| compound | case | method | remark | result |
|---|---|---|---|---|
| O vacancy with added Se near the amorphous SiO2/amorphous InGaZnO4 interface (model 2) | 0.5 angstroms inside the InGaZnO4 (amorphous) from interface 1 | HISS | one site in one model; includes a wider rearrangement of the stack; the same calculation in HSE06 missed its lab check | (+2/0) charge transition level above the VBM of amorphous InGaZnO4 2.15 eV |
| an O vacancy with 2 N in place of 2 O beside it near the interface of amorphous Al2O3 on amorphous InGaZnO4 | 0.2 Å into the amorphous InGaZnO4 from interface 1 | HISS | one site in one model; a metastable level in HSE06; the defect moves or rebonds away from this site; includes a wider rearrangement of the stack; the same calculation in HSE06 missed its lab check | (+3/+2) charge transition level above the VBM of amorphous InGaZnO4 3.00 eV; (+2/+1) charge transition level above the VBM of amorphous InGaZnO4 3.16 eV |